Within PBEsol + dilute-defect thermodynamics, CuAl2 (space group I4/mcm, #140) (0.2 at.% Cu-rich) (remark: the same calculation in r2SCAN missed its lab check on diffusion in compounds; a lower path may exist) is found to have an Ea = E_f + Em for diffusion along [001] mediated by Cu antisite-vacancy pairs at 300 °C, effective value of 1.65 eV.

gaseous Ta(NtBu)H⁻ (doublet, anion of: (tert-butylimido)hydridotantalum) was studied in ωB97X-D3(BJ), where its Hirshfeld charge q(Ta) equals -0.20 e, its NtBu Hirshfeld charge equals -0.54 e, its partial charge (Hirshfeld) of the lone H on central Ta equals -0.25 e, its Hirshfeld spin population on the Ta atom equals 1.01, its net spin on the NC(CH₃)₃ ligand by Hirshfeld partitioning equals -0.02 and its Hirshfeld spin on the terminal H bound directly to the central Ta equals 0.01.

Within rev-vdW-DF2//r2SCAN+rVV10, atomic F adsorbed on fluorinated α-Al2O3(1-102), with 8.2 terminal F and 8.2 bridging F per nm² (0.82 adsorbates per nm²) (remark: not checked against measurements; the gap nearly closes, so it's sensitive to the cell and method; the clean slab may have lower forms; the surface is metastable, as it has a lower form; a bond of the surface opens) is found to have an adsorption energy, defined as E(adsorbate/surface) − E(surface) − E(free adsorbate) of -2.71 eV and an adsorption energy referenced to half a gas-phase F2 molecule of -1.53 eV.

Within ωB97X-D3(BJ), gaseous RuH(CH3)(NH2)Cp(CO) (remark: a species has a lower, rearranged form) is found to have a total dipole moment of 2.53 D.

Within rev-vdW-DF2, adsorbed CoH(PF3)3 on CoSi(100) (mixed Co/Si termination, 15.4 Si/nm² preadsorbed) (supercell area of 1.56 nm²) (remark: the layer is metastable) is found to have a Bader charge on the adsorbate (net) of -0.45 e, a ΔWF on adsorption of 0.20 eV and a highest harmonic wavenumber of the adsorbate of 1394 cm-1.

Within r2SCAN ΔSCF on r2SCAN+rVV10 geometries, a Hf atom (in C12H15HfO; bonded to O and 10 C, and to O of the surface) of the adsorbed product of the step O-Hf(MeCp)2(OMe)* + H2O → O-Hf(MeCp)2(OH)* + MeOH (earlier: Hf(MeCp)2Me(OMe) binds at O-H and loses Me as CH4) on silanol-terminated SiO2 (α-cristobalite, (101) face) with 4.9 single ≡Si–OH sites per nm² (adsorbate coverage of 0.61 per nm²) (remark: not checked against measurements; the product may have lower forms; less sure for a transition metal in a compound) is found to have a core-level Hf 4f7/2 binding-energy shift (relative to Hf bonded to O and 11 C in gaseous Hf(MeCp)2Me(OMe)) of 1.12 eV, an initial-state part of the Hf 4f7/2 shift (relative to Hf bonded to O and 11 C in gaseous Hf(MeCp)2Me(OMe)) of 1.62 eV and a final-state (screening) part of the Hf 4f7/2 shift (relative to Hf bonded to O and 11 C in gaseous Hf(MeCp)2Me(OMe)) of -0.50 eV.

The adsorbed product of the step MoCl5 → MoCl4* + Cl* on bare Rh(111) (coverage 1.01 per nm²) was studied in r2SCAN on r2SCAN+rVV10 geometries (remark: the product may have lower forms), where its adsorbate-modified work function equals 4.99 eV.

Within harmonic transition-state theory on r2SCAN+rVV10//rev-vdW-DF2, the reaction SiIOH* → OH* + SiI* on Ru/Si-terminated CsCl-type RuSi(110) (remark: the same calculation in rev-vdW-DF2 missed its lab check on barriers; the saddle has no imaginary mode on a rigid slab) is found to have a decadic logarithm of the forward rate coefficient in s⁻¹ at 200 °C of 1.7, a decadic logarithm of the forward rate coefficient in s⁻¹ at 300 °C of 3.5, a decadic logarithm of the forward rate coefficient in s⁻¹ at 400 °C of 4.7 and a log10 of the reverse rate constant in s⁻¹ at 300 °C, per site at unit coverages of 10.3.